Computed values

DFT-HSE06 run on GaLaBa2O5 (space group No. 14), temperature: 300 finished: κL along the highest-κL direction (HSE06, 300 K) = 1.30 W m⁻¹ K⁻¹, isotropic average of κl at 300 K in the absence of isotopic disorder (HSE06 Boltzmann transport calculation) = 1.26 W m⁻¹ K⁻¹, fraction of the scattering of heat-carrying phonons arising from four-phonon (4ph) processes in an HSE06 Boltzmann transport calculation at 300 K = 13.5 %, mean free path above which phonons carry half of the heat at 300 K (Boltzmann transport, HSE06) = 9.8 nm, κ_lat (a axis, 300 K, HSE06 BTE) = 1.18 W m⁻¹ K⁻¹, lattice thermal conductivity along the b axis at 300 K from the Boltzmann transport equation with HSE06 = 1.29 W m⁻¹ K⁻¹
DFT-HSE06 run on GaYBa2O5 (space group No. 14), temperature: 300 finished: κL along the highest-κL direction (HSE06, 300 K) = 2.09 W m⁻¹ K⁻¹, isotropic average of κl at 300 K in the absence of isotopic disorder (HSE06 Boltzmann transport calculation) = 1.84 W m⁻¹ K⁻¹, fraction of the scattering of heat-carrying phonons arising from four-phonon (4ph) processes in an HSE06 Boltzmann transport calculation at 300 K = 10.5 %, mean free path above which phonons carry half of the heat at 300 K (Boltzmann transport, HSE06) = 26.3 nm, κ_lat (a axis, 300 K, HSE06 BTE) = 1.63 W m⁻¹ K⁻¹, lattice thermal conductivity along the b axis at 300 K from the Boltzmann transport equation with HSE06 = 2.09 W m⁻¹ K⁻¹